compound  space group  system  theory  remark  result  experimental value
wurtzite aluminum nitride  -  -  PBEsol on HSE06 bands + spin-orbit coupling  -  directionally averaged electron mobility at 300 K 808.4 cm² V⁻¹ s⁻¹; electron mobility (⊥ c, 300 K) 935.2 cm² V⁻¹ s⁻¹; μe,∥c (300 K) 554.8 cm² V⁻¹ s⁻¹; mean μe in the strained plane at 300 K 935.2 cm² V⁻¹ s⁻¹; electron mobility μ⊥ (perpendicular to the strained plane, T = 300 K) 554.8 cm² V⁻¹ s⁻¹; directionally averaged hole mobility at 300 K 68.80 cm² V⁻¹ s⁻¹  electron mobility = 426 cm²/(V s), hole mobility = 14 cm²/(V s) (wurtzite, highest value)
rhombohedral Al4C3  R-3m  +1% biaxial strain in the (0001) plane  PBEsol on HSE06 bands + spin-orbit coupling  -  directionally averaged electron mobility at 300 K 171.7 cm² V⁻¹ s⁻¹; mean μe in the strained plane at 300 K 228.0 cm² V⁻¹ s⁻¹; electron mobility μ⊥ (perpendicular to the strained plane, T = 300 K) 59.03 cm² V⁻¹ s⁻¹; directionally averaged hole mobility at 300 K 22.07 cm² V⁻¹ s⁻¹; mean μp within the strained plane at T = 300 K 27.20 cm² V⁻¹ s⁻¹; hole mobility μh normal to the plane of strain at 300 K 11.82 cm² V⁻¹ s⁻¹  -
B2AsSb  #115  +3% biaxial strain in the (100) plane  PBEsol on HSE06 bands + spin-orbit coupling  -  directionally averaged electron mobility at 300 K 467.3 cm² V⁻¹ s⁻¹; mean μe in the strained plane at 300 K 532.4 cm² V⁻¹ s⁻¹  -
rutile-type magnesium hydride  -  +0.5% uniaxial strain along [110]  PBEsol on HSE06 bands + spin-orbit coupling  -  directionally averaged electron mobility at 300 K 219.7 cm² V⁻¹ s⁻¹; μe along the stress axis at 300 K 248.1 cm² V⁻¹ s⁻¹; electron mobility μe at 300 K averaged over directions normal to the stress axis 205.5 cm² V⁻¹ s⁻¹  -
zincblende zinc selenide  #216  -1.6% uniaxial strain along [001]  PBEsol on HSE06 bands + spin-orbit coupling  -  directionally averaged electron mobility at 300 K 800.6 cm² V⁻¹ s⁻¹; μe along the stress axis at 300 K 802.7 cm² V⁻¹ s⁻¹; electron mobility μe at 300 K averaged over directions normal to the stress axis 799.6 cm² V⁻¹ s⁻¹; directionally averaged hole mobility at 300 K 88.31 cm² V⁻¹ s⁻¹; μp (∥ stress, 300 K) 107.8 cm² V⁻¹ s⁻¹; μp (⊥ stress, avg., 300 K) 78.56 cm² V⁻¹ s⁻¹  unstrained ZnSe (F-43m): hole mobility = 28 cm²/(V s) (298 K); unstrained ZnSe (zincblende, F-43m): electron mobility = 530 cm²/(V s) (298 K)
AlH3  R-3c  -  PBEsol on HSE06 bands + spin-orbit coupling  -  directionally averaged electron mobility at 300 K 636.1 cm² V⁻¹ s⁻¹; electron mobility (⊥ c, 300 K) 438.4 cm² V⁻¹ s⁻¹; μe,∥c (300 K) 1032 cm² V⁻¹ s⁻¹; mean μe in the strained plane at 300 K 735.0 cm² V⁻¹ s⁻¹; electron mobility μ⊥ (perpendicular to the strained plane, T = 300 K) 438.4 cm² V⁻¹ s⁻¹  -
MgO  Fm-3m  -1% biaxial strain in the (001) plane  PBEsol on HSE06 bands + spin-orbit coupling  -  directionally averaged electron mobility at 300 K 292.2 cm² V⁻¹ s⁻¹; mean μe in the strained plane at 300 K 295.7 cm² V⁻¹ s⁻¹; electron mobility μ⊥ (perpendicular to the strained plane, T = 300 K) 285.3 cm² V⁻¹ s⁻¹  unstrained MgO (rocksalt, Fm-3m): electron mobility = 10 cm²/(V s) (300 K, Hall mobility)
c-boron arsenide  -  -  PBEsol on HSE06 bands + spin-orbit coupling  -  directionally averaged electron mobility at 300 K 1352 cm² V⁻¹ s⁻¹; mean μe in the strained plane at 300 K 1352 cm² V⁻¹ s⁻¹; electron mobility μ⊥ (perpendicular to the strained plane, T = 300 K) 1352 cm² V⁻¹ s⁻¹; directionally averaged hole mobility at 300 K 2155 cm² V⁻¹ s⁻¹; mean μp within the strained plane at T = 300 K 2155 cm² V⁻¹ s⁻¹; hole mobility μh normal to the plane of strain at 300 K 2155 cm² V⁻¹ s⁻¹  -
zincblende gallium antimonide  -  -  PBEsol on HSE06 bands + spin-orbit coupling  -  directionally averaged electron mobility at 300 K 35000 cm² V⁻¹ s⁻¹; mean μe in the strained plane at 300 K 35000 cm² V⁻¹ s⁻¹; electron mobility μ⊥ (perpendicular to the strained plane, T = 300 K) 35000 cm² V⁻¹ s⁻¹; directionally averaged hole mobility at 300 K 927.2 cm² V⁻¹ s⁻¹; mean μp within the strained plane at T = 300 K 927.2 cm² V⁻¹ s⁻¹; hole mobility μh normal to the plane of strain at 300 K 927.2 cm² V⁻¹ s⁻¹  electron mobility = 0.5 m²/(V s) (300 K, pure), hole mobility = 1000 cm²/(V s) (zincblende, 300 K, intrinsic)
YGaN2  #115  +0.75% biaxial strain in the (110) plane  PBEsol on HSE06 bands + spin-orbit coupling  doubtful  directionally averaged electron mobility at 300 K 490.7 cm² V⁻¹ s⁻¹; mean μe in the strained plane at 300 K 499.6 cm² V⁻¹ s⁻¹; electron mobility μ⊥ (perpendicular to the strained plane, T = 300 K) 472.7 cm² V⁻¹ s⁻¹  -
GaInN2  #166  -  PBEsol on HSE06 bands + spin-orbit coupling  -  directionally averaged electron mobility at 300 K 593.9 cm² V⁻¹ s⁻¹; electron mobility (⊥ c, 300 K) 586.9 cm² V⁻¹ s⁻¹; μe,∥c (300 K) 608.0 cm² V⁻¹ s⁻¹; directionally averaged hole mobility at 300 K 74.92 cm² V⁻¹ s⁻¹; basal-plane hole mobility at 300 K 58.22 cm² V⁻¹ s⁻¹; μh along c at 300 K 108.3 cm² V⁻¹ s⁻¹  -
sodium indate (NaInO2)  #166  -0.75% uniaxial strain along [0001]  PBEsol on HSE06 bands + spin-orbit coupling  -  directionally averaged electron mobility at 300 K 195.2 cm² V⁻¹ s⁻¹; μe along the stress axis at 300 K 154.6 cm² V⁻¹ s⁻¹; electron mobility μe at 300 K averaged over directions normal to the stress axis 215.5 cm² V⁻¹ s⁻¹  -